Calculated properties

clean Ru(0001) surface, reaction RuO4 → RuO3* + O* at a full inhibitor layer of acetic acid (bound by AcOH → C2H3O2* + ½ H2; 7.6 per nm²), in-plane cell area 1.57 nm² by rev-vdW-DF2//r2SCAN+rVV10 (remark: not checked against measurements; the inhibitors move aside, over an unknown barrier) → reaction energy (from the separated reactants to the adsorbed products) 0.69 eV
amorphous SiO₂ with 4.1 OH/nm², reaction [C4H7O2]* + Ru(tmm)(CO)3 → [C4H7O2]Ru(tmm)(CO)2* + CO (Ru(tmm)(CO)3 = tricarbonyl(trimethylenemethane)ruthenium) at a full inhibitor layer of butanoic acid (bound by nPrCOOH + OH* → C4H7O2* + H2O; 3.4 per nm²), in-plane cell area 1.45 nm² by ωB97M-V//r2SCAN+rVV10 (remark: not checked against measurements; one patch of a glass that a learned potential made; the slab has a lower form) → reaction energy (from the separated reactants to the adsorbed products) 0.53 eV, reaction energy (from the separated reactants to the separated products) 0.78 eV
C–Si bond scission of adsorbed SiC to C* and Si* on Mo(110) by optB88-vdW//rev-vdW-DF2 (remark: not checked against measurements) → reaction energy (each species adsorbed separately) -0.32 eV
clean Si(100)-p(2×2) with buckled dimers, reaction PH2(tBu) → PH(tBu)* + H* (PH2(tBu) = (tert-butyl)phosphine), in-plane cell area 1.18 nm² by rev-vdW-DF2//r2SCAN+rVV10 (remark: not checked against measurements) → reaction energy (from the separated reactants to the adsorbed products, with the surface annealed) -1.96 eV
the reaction CH2CHCH* → CH2CHC* + H* on Rh(111) by optB88-vdW//rev-vdW-DF2 (remark: not checked against measurements) → reaction energy (each species adsorbed separately) -0.15 eV
clean W(110) surface, reaction HfCl4 → HfCl3* + Cl* at a full inhibitor layer of diethyl sulfide (bound by Et2S → C2H5S* + C2H5*; 2.7 per nm²), in-plane cell area 1.48 nm² by rev-vdW-DF2//r2SCAN+rVV10 (remark: not checked against measurements) → reaction energy (from the separated reactants to the adsorbed products) -0.71 eV
reaction SiH₂I(a) → SiH₂(a) + I(a) on RhSi(011) in the MnP structure with Si termination (axes b < a < c) by RPBE//rev-vdW-DF2 (remark: not checked against measurements) → reaction energy (each species adsorbed separately) 0.12 eV
elementary step CH₃NH* → CH₃* + NH* on HfN(100) with mixed Hf/N termination by RPBE//rev-vdW-DF2 (remark: not checked against measurements; the program warned about an electronic state) → reaction energy (each species adsorbed separately) -0.38 eV
dissociation of adsorbed Ir(CH₂CHCH₂) into Ir* and CH₂CHCH₂* on Ir(211) by RPBE//rev-vdW-DF2 (remark: this method puts whole depositions too far uphill) → reaction energy (each species adsorbed separately) -0.12 eV